Computed values

r²SCAN+rVV10 run on a-Si₀.₅₁Al₀.₄₉OxNy (N/(N+O) = 0.06) (remark: a learned potential made the glass) finished: density = 2.648 g/cm³, Young's modulus = 104.131 GPa, mean coordination of the cations = 4.139, mean bond length = 1.718 Å, formation energy = -2.901 eV/atom
DFT (r2SCAN) run on amorphous Fe80B10Co10 (remark: a learned potential made the glass) finished: density = 7.61 g/cm³
r²SCAN+rVV10 run on a-Ge₃₉Sb₁₆Te₄₅ (remark: a learned potential made the glass) finished: density = 5.597 g/cm³, Young's modulus = 27.966 GPa, mean coordination = 3.037, mean bond length = 2.725 Å, formation energy = 0.068 eV/atom
r²SCAN+rVV10 run on a-Si₀.₈₈Al₀.₁₂OxNy (N/(N+O) = 0.66) (remark: a learned potential made the glass) finished: density = 2.95 g/cm³
r²SCAN+rVV10 run on a-Si₀.₇₁Ge₀.₁₅Al₀.₁₄O₁.₉₃ (remark: a learned potential made the glass) finished: density = 2.51 g/cm³
r²SCAN+rVV10 run on a-Hf₀.₆₄Si₀.₃Ti₀.₀₆O₂ (remark: a learned potential made the glass) finished: density = 6.84 g/cm³
r²SCAN+rVV10 run on a-Hf₀.₅₇Al₀.₂₈Ba₀.₁₅O₁.₇₁ (remark: a learned potential made the glass) finished: density = 7.221 g/cm³, Young's modulus = 119.949 GPa, mean coordination of the cations = 5.991, mean bond length = 2.184 Å, formation energy = -3.550 eV/atom
r²SCAN+rVV10 run on a-Zn₀.₆₁Ga₀.₂₆W₀.₁₃O₁.₃₉ (remark: a learned potential made the glass) finished: density = 5.81 g/cm³